First-principles data

DFT (r2SCAN) gives the (011) facet of farringtonite trimagnesium phosphate a r2SCAN molecular adsorption energy of H₂ of -0.19 eV.
DFT (r2SCAN) gives the (100) facet of osbornite (titanium nitride) a r2SCAN molecular adsorption energy of H₂ of -0.09 eV.
DFT (r2SCAN) predicts that the (100) surface of Fe2AlO4 spinel (Fd-3m) has a r2SCAN molecular adsorption energy of H₂ of -0.17 eV.
DFT (r2SCAN) gives the (31-1) facet of Ni5 Pt2 (C2/m) a r2SCAN molecular adsorption energy of H₂ of -0.28 eV.
DFT (r2SCAN) gives the (10-11) surface of AlB2-type ScB2 (P6/mmm) a r2SCAN molecular adsorption energy of H₂ of -0.17 eV.
DFT (r2SCAN) gives the (110) facet of rubidium thulium double tungstate (C2/c) a r2SCAN molecular adsorption energy of H₂ of -0.10 eV.
DFT (r2SCAN) predicts that the (100) surface of tetragonal LaVO4 (I41/amd) has a r2SCAN molecular adsorption energy of H₂ of -0.11 eV.
DFT (r2SCAN) gives the (10-1) facet of m-lithium zirconate a r2SCAN molecular adsorption energy of H₂ of -0.12 eV.
DFT (r2SCAN) gives the (001) surface of Na2Gd2Sb2Se9 (C2/m) a r2SCAN molecular adsorption energy of H₂ of -0.09 eV.
DFT (r2SCAN) predicts that the (210) surface of AgMg2GaS4 (Pmn21) has a r2SCAN molecular adsorption energy of H₂ of -0.18 eV.
DFT (r2SCAN) gives the (110) facet of ordered CeSe₀.₅S₀.₅ (P4/mmm) a r2SCAN molecular adsorption energy of H₂ of -0.23 eV.
DFT (r2SCAN) gives the (112) facet of ordered Mg₀.₅Zn₀.₅Se (P-4m2) a r2SCAN molecular adsorption energy of H₂ of -0.12 eV.
DFT (r2SCAN) predicts that the (010) facet of Cu4 Si2 Y1 (Cmmm) has a r2SCAN molecular adsorption energy of H₂ of -0.20 eV.
DFT (r2SCAN) predicts that the (121) facet of perovskite lanthanum indate has a r2SCAN molecular adsorption energy of H₂ of -0.13 eV.
DFT (r2SCAN) gives the (110) facet of L21 Co₂MnAl a r2SCAN molecular adsorption energy of H₂ of -0.11 eV.
DFT (r2SCAN) gives the (101) surface of Th2Se3 (Pnma) a r2SCAN molecular adsorption energy of H₂ of -0.21 eV.
DFT (r2SCAN) gives the (10-10) surface of Sc4AlN3 (P63/mmc) a r2SCAN molecular adsorption energy of H₂ of -0.09 eV.
DFT (r2SCAN) predicts that the (100) facet of zirconium diselenide (Fd-3m) has a r2SCAN molecular adsorption energy of H₂ of -0.18 eV.
DFT (r2SCAN) gives the (001) facet of inverse spinel magnesium gallate (Imma) a r2SCAN molecular adsorption energy of H₂ of -0.23 eV.
DFT (r2SCAN) gives the (010) facet of Bi2 Ca2 Zn1 (Cmc2₁) a r2SCAN molecular adsorption energy of H₂ of -0.12 eV.
DFT (r2SCAN) gives the (130) facet of Ge1 N2 Ti4 (Cmcm) a r2SCAN molecular adsorption energy of H₂ of -0.49 eV.
DFT (r2SCAN) gives the (131) facet of Hf1 N6 Y5 (C2/m) a r2SCAN molecular adsorption energy of H₂ of -0.12 eV.
DFT (r2SCAN) gives the (10-10) facet of Cu1 Nd3 S7 Sn1 (P6₃) a r2SCAN molecular adsorption energy of H₂ of -0.19 eV.
DFT (r2SCAN) predicts that the (010) facet of Hf3 N1 Zr1 (Pmn2₁) has a r2SCAN molecular adsorption energy of H₂ of -0.37 eV.